| compound | method | binding energy [meV/Å²] | spacing [Å] | interface dipole [eV] |
|---|---|---|---|---|
| HfNCl on BiTeI | r²SCAN+rVV10 | 11.1 | 3.53 | -0.0523 |
| 2D heterostructure PbI$_2$/PtTe$_2$ | r²SCAN+rVV10 | 10.7 | 3.79 | -0.0657 |
| 2D heterostructure MoTe$_2$/InSe | r²SCAN+rVV10 | 14.1 | 3.72 | -0.0860 |
| LaOCl on TiNBr | r²SCAN+rVV10 | 10.1 | 3.31 | -0.0168 |
| 2D heterostructure WSi$_2$N$_4$/GaGeTe | r²SCAN+rVV10 | 16.8 | 3.62 | -0.105 |
| 2D heterostructure InSe/HfSe$_3$ | r²SCAN+rVV10 | 14.1 | 3.51 | 0.0273 |
| 2D heterostructure SnO/Bi$_2$Te$_2$S | r²SCAN+rVV10 | 12.0 | 3.86 | -0.0763 |
| 2D heterostructure AlOCl/PtSSe | r²SCAN+rVV10 | 11.5 | 3.47 | -0.124 |